Computed values

Task: estimate the revPBE result for CdSSeZn (I2<sub>1</sub>2<sub>1</sub>2<sub>1</sub>) (remark: doubtful: it includes the strain energy of another functional's geometry).
Answer: energy of mixing from CdZnS2 and CdZnSe2 in the P-4m2 structure 4.463 meV/atom